First-principles data

2H-WS2 in P63/mmc, neutral S vacancy by r2SCAN+rVV10 -> change in net magnetic moment per vacancy 0.00 μB
Pt2NiSi3 in Pnma, #62, neutral point defect V_Ni by r2SCAN meta-GGA -> change in net magnetic moment per vacancy 0.00 μB
Ag2Lu5Sb in I4/mcm, #140, neutral point defect V_Sb by r2SCAN+rVV10 -> change in net magnetic moment per vacancy 0.00 μB
double perovskite SmSr2SbO6, neutral point defect V_O by r2SCAN meta-GGA (remark: 4f moments left out) -> change in net magnetic moment per vacancy 0.00 μB
Sn2AlPt2NiZr3Li in Imm2, #44, neutral point defect V_Ni by DFT (PBEsol) -> change in net magnetic moment per vacancy 0.00 μB
AgIn5Hf2B8O24 in P63/m, #176, neutral point defect V_O by r2SCAN meta-GGA -> change in net magnetic moment per vacancy 0.00 μB
Cd2As2Te in P2221, #17, neutral point defect V_Cd by r2SCAN meta-GGA -> change in net magnetic moment per vacancy 0.00 μB
Al5Ni2Co2Mn in R-3m, #166, neutral point defect V_Mn by r2SCAN meta-GGA -> change in net magnetic moment per vacancy 5.91 μB
VMg4O5 in I4/m, #87, neutral point defect v_V by r2SCAN+U -> change in net magnetic moment per vacancy 1 μB
Nb4In2N3 in P-6m2, #187, neutral point defect V_In by r2SCAN meta-GGA -> change in net magnetic moment per vacancy 0.00 μB
CsCuZnAl4Ge4S12 in I-4, neutral Ge vacancy by r2SCAN+rVV10 -> change in net magnetic moment per vacancy 0.01 μB
ordered In0.8Al0.2N in P21, #4, neutral point defect V_N by r2SCAN meta-GGA -> change in net magnetic moment per vacancy 0.00 μB
Na2MoO4 in Fd-3m, neutral O vacancy by r2SCANh -> change in net magnetic moment per vacancy 0.00 μB
Ba2AgBr3 in P21/m, neutral Br vacancy by r2SCAN+rVV10 -> change in net magnetic moment per vacancy 1 μB
ordered Ge0.125Si0.875C in R3m, #160, neutral point defect V_Si by r2SCAN meta-GGA -> change in net magnetic moment per vacancy 0.93 μB
Al2FeLi3O6 in I-42d, #122, neutral point defect V_O by r2SCAN+U -> change in net magnetic moment per vacancy 0.00 μB